crystal, system, functional, remark, vibrational zero-point term in the forward activation barrier for ¹H [eV], zero-point energy contribution to the forward reaction barrier for deuterium [eV], zero-point energy correction to the reverse barrier for hydrogen [eV], "change in reverse barrier height due to zero-point energy, D case [eV]", "reaction ZPE change, products minus reactants, with ¹H [eV]", ZPE correction to the reaction energy (D) [eV]
"near-interface trivalent silicon (two Si back bonds, one O back bond), HfO₂/SiO₂ bilayer on Si(001)", "0.6 Å into the Si from interface 1, the upper (001) face of Si against SiO2, total charge 0, reaction: Si• + HCl → Si-Cl + H", DFT-r2SCAN, "one path at one site in one model; the released atom ends up bonded, not free; only H's modes are counted; not checked against measurements", -0.167, -0.118, -0.131, -0.093, -0.036, -0.026
a regular O atom near the interface of amorphous HfO2 on amorphous In2O3, "0.5 Å into the amorphous In2O3 from interface 2, total charge +1, reaction: O-H → H on another O, sought towards the channel's middle", DFT-r2SCAN, one path at one site in one model; the products have a lower arrangement; only H's modes are counted; not checked against measurements, -0.140, -0.099, -0.135, -0.095, -0.005, -0.004
N dangling bond (backed by two Si) near the interface of Si₃N₄ on Si(001), "0.1 Å into the Si from interface 2, total charge 0, reaction: N• + H2 → N-H + H", DFT-r2SCAN, "one path at one site in one model; the released atom ends up bonded, not free; only H's modes are counted, with one too many at the saddle; not checked against measurements", -0.005, -0.004, -0.128, -0.091, 0.123, 0.087
an O vacancy near the interface of amorphous HfO2 on amorphous InGaZn4O7, "1.8 Å into the amorphous InGaZn4O7 from interface 1, total charge +2, reaction: H in the O vacancy + H on a nearby anion → the vacancy + H2", DFT-r2SCAN, "one path at one site in one model; the reactants have a lower arrangement; only H's modes are counted, with one too many at the saddle; not checked against measurements", -0.094, -0.067, -0.035, -0.025, -0.059, -0.042
"dangling bond on Si back-bonded to one Ge, one O and one Si near the interface between SiO₂ and Si₀.₅Ge₀.₅(001) strained to the Si lattice", "0.7 Å into the Si0.5Ge0.5 from interface 2, total charge +1, reaction: Si-H → bare Si + H in a nearby bond", DFT-r2SCAN, one path at one site in one model; the products have a lower arrangement; only H's modes are counted; the same calculation in HSE06 missed its lab check, -0.097, -0.069, -0.043, -0.031, -0.054, -0.038
V_O defect in the interface region of a-HfO₂ on a-InGa₃Zn₂O₈, "2.6 Å into the amorphous InGa3Zn2O8 from interface 2, total charge +1, reaction: H in the O vacancy → the vacancy + H on a nearby anion", DFT-r2SCAN, one path at one site in one model; the products have a lower arrangement; only H's modes are counted; not checked against measurements, -0.041, -0.029, -0.178, -0.126, 0.138, 0.097
a regular Si-Si bond near the interface of SiO2 on Si(001), "0.2 Å into the amorphous SiO2 from interface 2, total charge 0, reaction: Si-Si + NH3 → Si-NH2 + H-Si", DFT-r2SCAN, one path at one site in one model; the bonds that change differ from those named; only H's modes are counted; not checked against measurements, -0.190, -0.134, -0.067, -0.048, -0.122, -0.086
V_O defect in the interface region of a-SiO₂ on a-InGaZnO₄, "5.9 Å into the amorphous SiO2 from interface 2, total charge 0, reaction: Si-Si + a free H atom → Si• + H-Si, or a bridge of H", DFT-r2SCAN, one path at one site in one model; the start is hardly a minimum; only H's modes are counted; not checked against measurements, 0.007, 0.005, -0.207, -0.147, 0.214, 0.152
regular O atom near the interface of amorphous Al2O3 on ZnO(11-20), "3.1 Å into the amorphous Al2O3 from interface 1, total charge +1, reaction: O-H → H on another O, sought towards the channel's middle", DFT-r2SCAN, one path at one site in one model; only H's modes are counted; not checked against measurements, -0.125, -0.088, -0.134, -0.095, 0.010, 0.007
a Si dangling bond (backed by three N) near the interface of Si3N4 on the polar faces of Al0.25Ga0.75N, "5.1 Å into the amorphous Si3N4 from interface 2, the N face, (000-1), of Al0.25Ga0.75N against Si3N4, total charge 0, reaction: Si-H + H′2 → Si-H′ + HH′", DFT-r2SCAN, one path at one site in one model; the products have a lower arrangement; only H's modes are counted; not checked against measurements, -0.016, -0.012, -0.088, -0.062, 0.072, 0.051
threefold-coordinated Si atom (C_3≡Si•) near the interface of SiO₂ on polar 4H-SiC faces, "0.8 Å into the 4H-SiC from interface 1, the Si face, (0001), of 4H-SiC against SiO2, total charge 0, reaction: Si-Cl + H2O → Si-OH + HCl", DFT-r2SCAN, "one path at one site in one model; an end point may not be fully relaxed; the path dips below its end; only H's modes are counted, with one too many at the saddle; not checked against measurements", -0.002, -0.001, 0.103, 0.073, -0.105, -0.074
an O vacancy near the interface of amorphous HfO2 on amorphous Al2O3, "0.9 Å into the amorphous HfO2 from interface 1, total charge +1, reaction: H in the O vacancy → the vacancy + H on a nearby anion", DFT-r2SCAN, "one path at one site in one model; an end point may not be fully relaxed; only H's modes are counted, with one too many at the saddle; not checked against measurements", 0.014, 0.010, -0.079, -0.056, 0.093, 0.066
a Si dangling bond (backed by two N and one O) near the interface of SiO2 on Si3N4, "0.7 Å into the amorphous Si3N4 from interface 2, total charge 0, reaction: Si-H → bare Si + H on a nearby anion", DFT-r2SCAN, "one path at one site in one model; more than one step, with one saddle converged; only H's modes are counted; not checked against measurements", -0.086, -0.061, -0.140, -0.099, 0.054, 0.038
SiO₂ on Si₀.₇₅Ge₀.₂₅(110) strained to the silicon lattice, "Si dangling bond (backed by three Si, a centre of the Pb family) near the interface, 0.9 Å into the Si0.75Ge0.25 from interface 1, total charge +1, reaction: Si-H + H on an anion → bare Si + H2", DFT-r2SCAN, one path at one site in one model; only H's modes are counted; the same calculation in HSE06 missed its lab check, -0.153, -0.108, 0.011, 0.008, -0.164, -0.116
an O vacancy near the interface of amorphous Al2O3 on β-Ga2O3(-201), "3.3 Å into the β-Ga2O3 from interface 1, total charge +1, reaction: H in the O vacancy → the vacancy + H on a nearby anion", DFT-r2SCAN, one path at one site in one model; the products have a lower arrangement; only H's modes are counted; not checked against measurements, -0.046, -0.033, -0.181, -0.128, 0.135, 0.096
V_O defect in the interface region of a-Al₂O₃ on a-In₃GaZn₂O₈, "5.1 Å into the amorphous Al2O3 from interface 2, total charge 0, reaction: the O vacancy + H2 → 2 H on its cations", DFT-r2SCAN, one path at one site in one model; only H's modes are counted; not checked against measurements, -0.052, -0.037, -0.105, -0.075, 0.054, 0.038
"As dangling bond, one As, one Ga and one In backbond, near the Al₂O₃/In₀.₅Ga₀.₅As(001) interface with As-terminated In₀.₅Ga₀.₅As", "1.3 Å into the In0.5Ga0.5As from interface 1, the upper As-terminated (001) face of In0.5Ga0.5As against Al2O3, total charge 0, reaction: As• + H2O → As-OH + H", DFT-r2SCAN, "one path at one site in one model; the released atom ends up bonded, not free; an end point may not be fully relaxed; more than one step, with one saddle converged; the path dips below its start; only H's modes are counted; not checked against measurements", -0.244, -0.173, -0.068, -0.048, -0.176, -0.124
an O vacancy near the interface of amorphous Al2O3 on bixbyite In2O3(001), "1.9 Å into the amorphous Al2O3 from interface 2, total charge +1, reaction: H in the O vacancy → the vacancy + H on a nearby anion", DFT-r2SCAN, one path at one site in one model; only H's modes are counted; not checked against measurements, -0.092, -0.065, -0.173, -0.122, 0.081, 0.057
a regular O atom near the interface of amorphous SiO2 on β-Ga2O3(-201), "0.4 Å into the amorphous SiO2 from interface 2, total charge +1, reaction: O-H → H on another O, sought towards the channel's middle", DFT-r2SCAN, one path at one site in one model; only H's modes are counted; not checked against measurements, -0.128, -0.091, -0.138, -0.097, 0.010, 0.007
V_S center near the BN (hexagonal)/MoS₂ (monolayer) interface, "1.5 Å into the monolayer MoS2 from interface 1, total charge 0, reaction: the S vacancy + H2 → 2 H on its cations", r2SCAN+rVV10, one path at one site in one model; may include a change elsewhere in the stack; a lower spin state wasn't relaxed; only H's modes are counted; not checked against measurements, 0.008, 0.006, -0.021, -0.015, 0.029, 0.021
an O vacancy near the interface of amorphous La2O3 on amorphous SiO2, "1.8 Å into the amorphous La2O3 from interface 1, total charge +1, reaction: H in the O vacancy → the vacancy + H on a nearby anion", DFT-r2SCAN, one path at one site in one model; a lower spin state wasn't relaxed; only H's modes are counted; not checked against measurements, -0.006, -0.004, -0.165, -0.117, 0.159, 0.112
non-defect O atom near the interface of a-InGaZnO₄ with an a-Al₂O₃ overlayer, "5.1 Å into the amorphous Al2O3 from interface 2, total charge +1, reaction: O-H → H on another O, sought towards the channel's middle", DFT-r2SCAN, "one path at one site in one model; only H's modes are counted, with one too many at the saddle; not checked against measurements", -0.103, -0.073, -0.084, -0.059, -0.019, -0.014
N-Ga3 dangling bond near the polar Al₀.₂₅Ga₀.₇₅N/SiO₂ interfaces, "0.9 Å into the Al0.25Ga0.75N from interface 2, the N face, (000-1), of Al0.25Ga0.75N against SiO2, total charge 0, reaction: N• + H2 → N-H + H", DFT-r2SCAN, one path at one site in one model; a route with other bond changes is lower; a higher saddle may be missing; only H's modes are counted; not checked against measurements, 0.059, 0.042, 0.042, 0.030, 0.017, 0.012
non-defect O atom near the interface of a-In₃GaZn₂O₈ with an a-HfO₂ overlayer, "1.1 Å into the amorphous HfO2 from interface 1, total charge +1, reaction: O-H → H on another O, sought towards the channel's middle", DFT-r2SCAN, one path at one site in one model; an end point may not be fully relaxed; only H's modes are counted; not checked against measurements, -0.133, -0.094, -0.128, -0.091, -0.005, -0.003